Computed values

According to r²SCAN, NaBaRhH6 in F-43m has a cell volume per atom of 13 Å^3/atom. At the r2SCAN+U level, Fe5 Mn1 O24 P6 in P1, #1 shows an effective mass of holes at an angle of 9° to [1−1−1] of 8.1 m_0, a hole effective mass at 8 degrees from the crystallographic a direction of 20 m_0 and an effective mass of holes at an angle of 3° to [01−1] of 49 m_0. At the r2SCAN+rVV10 level, CaPdBi in F-43m shows a density of states at the Fermi energy including spin-orbit interaction of 0.57 per eV per atom. At the r²SCAN level, B2 Ir1 Ta2 in Immm, #71 shows a density of states at the Fermi energy including spin-orbit interaction of 0.45 per eV per atom and an E_coh with spin-orbit coupling of 7.53 eV per atom. According to r²SCAN, Cd1 O3 Pd1 in R-3, #148 has a basal-plane hole effective mass of 1.6 m_0 and an effective hole mass along the crystallographic c axis of 2.8 m_0. According to r2SCAN+rVV10, C20H12Cl2HgN2 in P2/c has a ΔHf of 0.1 eV per atom. At the r2SCAN+rVV10 level, ZnC6H2O4N2·2H2O in P-1, #2 shows a zinc electric field gradient (Vzz) of 3.04 ×10²¹ V/m², a Zn quadrupolar asymmetry parameter ηQ of 0.90, an unsigned quadrupole coupling constant (QCC) of Zn of 8.96 MHz, a highest-frequency Zn NQR line of 2.41 MHz, a nitrogen electric field gradient (Vzz) of -8.21 ×10²¹ V/m² and a N quadrupolar asymmetry parameter ηQ of 0.43. According to r2SCAN shifted to the HSE06 gap, Cs2 F6 Ga1 Tl1 in Fm-3m, #225 has a n(0) of 1.62, a high-frequency dielectric constant of 2.62, a refractive index n (λ = 589 nm) of 1.64, an Abbe's number of 47, a direct optical absorption onset E_onset at 1 μm⁻¹ of 6.63 eV and a calculated absorption onset energy minus bandgap of 0.47 eV. At the r²SCAN level, F6 Fr1 Ga1 Mg1 in Imma, #74 shows a francium electric field gradient (Vzz) of 1.75 ×10²¹ V/m², a Fr quadrupolar asymmetry parameter ηQ of 0.58, a magnesium electric field gradient (Vzz) of -1.40 ×10²¹ V/m², a Mg quadrupolar asymmetry parameter ηQ of 0.06, an unsigned quadrupole coupling constant (QCC) of Mg of 6.74 MHz and a highest-frequency Mg NQR line of 2.02 MHz. According to r2SCAN+rVV10 shifted to the HSE06 gap, Ni1 Rb2 Sb2 in Cmcm, #63 has a calculated absorption onset energy minus bandgap of 0.52 eV, a direct optical absorption onset E_onset at 10 μm⁻¹ of 1.78 eV, a direct-transition absorption coefficient α(589 nm) of 19 per μm and a theoretical maximum power conversion efficiency of a 0.5 μm thick solar cell from direct absorption of 18.5 %. According to r²SCAN, KAlGe3O8 in Cm has an electron density-of-states effective mass of 0.37 m_0, an effective density of states in the conduction band at 300 K of 5.7e+18 cm⁻³, a gap to the next-higher conduction band of 1.99 eV, a hole mass of 2.4 m_0, a hole DOS effective mass of 2.3 m_0 and a NV (300 K) of 9e+19 cm⁻³. At the r²SCAN level, Ga1 Hg1 N2 Ti4 in P-6m2, #187 shows a n(Ti 3d) per atom summed over filled states of 2.8, a titanium 3d band centre (filled states only, Fermi level at zero) of -2.51 eV, a n(Hg 5d) per atom summed over filled states of 9.9, a mercury 5d band centre (filled states only, Fermi level at zero) of -7.76 eV, a n(Ga 4s) per atom summed over filled states of 1.2 and a gallium 4s band centre (filled states only, Fermi level at zero) of -6.30 eV.